Simulation summary

formula & theory & remark & heat of formation [eV/atom] \\
\hline
CuPt-ordered InP$_{0.5}$As$_{0.5}$ & rSCAN & doubtful: it includes the strain energy of another functional's geometry & -0.38 \\